We ran TASK on Al on Si's site near the interface of SiO2 on the polar faces of 4H-SiC (0.6 Å into the 4H-SiC from interface 1, the Si face, (0001), of 4H-SiC against SiO2) (remark: one site in one model; shallow levels aren't counted) and found that its equilibrium charge state for EF = E_VBM of 4H-SiC is 0.00 e and its stable charge q for a Fermi energy at the 4H-SiC conduction-band edge is -1 e.
We ran HISS on substitutional C on the Si site near the Al₂O₃/4H-SiC(0001) interface (0.6 Å from the Al₂O₃/4H-SiC(0001̄) interface (C face, interface 2), on the SiC side, site bonded to 4 C) (remark: one site in one model; shallow levels aren't counted; includes a wider rearrangement of the stack) and found that its equilibrium charge state for EF = E_VBM of 4H-SiC is 2 e and its stable charge q for a Fermi energy at the 4H-SiC conduction-band edge is -2 e.